DFT-r2SCAN predicts that zinc at the aluminum position (site 2 of 4) in TiWPt₂Al₄ (Pmm2) (1 of 16 replaced) has a mean density of states in a window of roughly ±0.4 eV centred on EF of 0.502 states/eV per atom.
HISS gives Re substituting for Si (site 2 of 2) in SiSe2 (P21/c) (1 in 8) a theoretical largest Eg near the Fermi energy of 1.690 eV, a theoretical HOMO-LUMO energy gap ΔEHL of 1.690 eV, a total spin moment per cell of 1 μB and a maximum site-projected spin moment of 0.650 μB. In the lab, undoped SiSe2 (phase not stated) shows a band gap of 2.4 eV.